First-principles data

* (110) surface of molybdenum with a 2×1 superstructure of oxygen in threefold hollows at half-monolayer coverage, surface Mo atom (bonded to 2 O and 10 Mo, and to O of the adsorbate; 1.1 Å below the adsorbate-free surface's top heavy atom) beside intact adsorbed CO2, adsorbate coverage of 0.89 per nm²: RPBE ΔSCF on r²SCAN+rVV10 geometries binding energy of the Mo 3d5/2 photoemission line (zero at the Fermi level, calibrated using one measured line) 228.40 eV, Mo 3d5/2 relative binding energy (substrate line set to zero) 0.50 eV